DFT results

compound & symmetry & system & theory & remark & result \\
\hline
hexagonal CaMg6Cu6 & P6/mmm, hexagonal & neutral V_Cu defect, 39-atom host supercell & HSE06 & - & near-Fermi-level density of states (DOS, window half-width ≈ 0.4 eV) 0.333 states/eV per atom \\
tetragonal SrRh2SiAs & I4mm, tetragonal & neutral Si_Rh defect, 25-atom host supercell & r²SCAN & - & near-Fermi-level density of states (DOS, window half-width ≈ 0.4 eV) 0.431 states/eV per atom \\
cubic ordered Ta0.25Nb0.75Ru3 & Im-3m, cubic & - & GAM & - & near-Fermi-level density of states (DOS, window half-width ≈ 0.4 eV) 1.197 states/eV per atom; mixing energy relative to NbRu3 and TaRu3 in the Pm-3m structure -0.094 meV/atom \\
tetragonal Ru2IrSi3 & P4/mmm, tetragonal & neutral V_Ru defect, 24-atom host supercell & r²SCAN & - & near-Fermi-level density of states (DOS, window half-width ≈ 0.4 eV) 0.359 states/eV per atom \\
cubic PtAu7 & Fm-3m, cubic & neutral V_Au defect (next to 10 Au and 2 Pt), 32-atom host supercell & GAM & - & near-Fermi-level density of states (DOS, window half-width ≈ 0.4 eV) 0.275 states/eV per atom \\
rhombohedral SrY2Al9 & R-3m, rhombohedral & Zr_Sr defect, site fraction 1/4 & MS0 & - & near-Fermi-level density of states (DOS, window half-width ≈ 0.4 eV) 0.432 states/eV per atom \\
triclinic MgZr6N & P-1, triclinic & - & GGA-PBEsol & - & near-Fermi-level density of states (DOS, window half-width ≈ 0.4 eV) 0.985 states/eV per atom \\
monoclinic Au8Cu4Bi & C2/m, monoclinic & Ni_Au defect (14-fold site), site fraction 1/16 & GGA-PBEsol & - & near-Fermi-level density of states (DOS, window half-width ≈ 0.4 eV) 0.401 states/eV per atom \\
TaW3MoN5 & P3m1 & neutral O interstitial, 40-atom cell & HSE06 & - & near-Fermi-level density of states (DOS, window half-width ≈ 0.4 eV) 0.347 states/eV per atom \\
Pt2Al3 & P-3m1 & Sn substituting for Al (11-fold site), 1 in 27 & BEEF-vdW & - & near-Fermi-level density of states (DOS, window half-width ≈ 0.4 eV) 0.196 states/eV per atom \\
α-MoB2 & - & - & r²SCAN & - & near-Fermi-level density of states (DOS, window half-width ≈ 0.4 eV) 0.470 states/eV per atom \\
tetragonal MgNiN & P42/mmc, tetragonal & - & r²SCAN & - & near-Fermi-level density of states (DOS, window half-width ≈ 0.4 eV) 0.586 states/eV per atom \\
SnGe4Si & Pm & In substituting for Sn (next to 3 Ge and 1 Si), 1 in 4 & GGA-PBEsol & - & near-Fermi-level density of states (DOS, window half-width ≈ 0.4 eV) 0.128 states/eV per atom \\
tetragonal Zr5Te4 & I4/m, tetragonal & In_Zr defect (12-fold site), site fraction 1/15 & LDA & - & near-Fermi-level density of states (DOS, window half-width ≈ 0.4 eV) 0.592 states/eV per atom \\
tetragonal Co2HfSi2 & I4/mmm, tetragonal & - & LDA & - & near-Fermi-level density of states (DOS, window half-width ≈ 0.4 eV) 0.570 states/eV per atom \\
U3Fe2NiAl3 & P-62m & Zn substituting for Al, 1 in 9 & GGA-PBEsol & doubtful & near-Fermi-level density of states (DOS, window half-width ≈ 0.4 eV) 1.636 states/eV per atom; spin polarization around the Fermi energy 39.72 %; total spin magnetic moment of the cell 8.985 μB; maximum local spin moment 1.169 μB \\
Sc3NiGa3Si2 & P31m & neutral Ga-on-Si antisite, 27-atom cell & r2SCAN+SOC & - & near-Fermi-level density of states (DOS, window half-width ≈ 0.4 eV) 0.405 states/eV per atom \\
orthorhombic ordered Ti2HfIr2CoAl1.5Ga0.5 & Fmm2, orthorhombic & - & OFR2 & - & near-Fermi-level density of states (DOS, window half-width ≈ 0.4 eV) 0.717 states/eV per atom \\
Co2ZnSi & Fm-3m & Sb substituting for Si, 1 in 8 & TASK & - & near-Fermi-level density of states (DOS, window half-width ≈ 0.4 eV) 0.466 states/eV per atom; spin polarization around the Fermi energy 28.60 %; total spin magnetic moment of the cell 5.779 μB; maximum local spin moment 0.456 μB \\
trigonal Y3Pd2In3 & P31m, trigonal & - & HSEsol & - & near-Fermi-level density of states (DOS, window half-width ≈ 0.4 eV) 0.490 states/eV per atom \\
rhombohedral As8Se3 & R-3m, rhombohedral & Cl_Se defect (6-fold site), site fraction 1/12 & rev-vdW-DF2 & - & near-Fermi-level density of states (DOS, window half-width ≈ 0.4 eV) 0.233 states/eV per atom \\
A15 Nb3Ge & Pm-3n & - & HSE06 & - & near-Fermi-level density of states (DOS, window half-width ≈ 0.4 eV) 0.907 states/eV per atom \\
Ba2Ag3GaAl4 & P-4m2 & Cu substituting for Ag (5-fold site), 6.67% Cu & HISS & - & near-Fermi-level density of states (DOS, window half-width ≈ 0.4 eV) 0.457 states/eV per atom \\
Sc5Si3 & P63/mcm & - & r²SCAN & - & near-Fermi-level density of states (DOS, window half-width ≈ 0.4 eV) 0.605 states/eV per atom \\